First-principles data

Li2GeTeO6 in P-31c, No. 163 | r²SCAN | net magnetic moment 0.00 μB/atom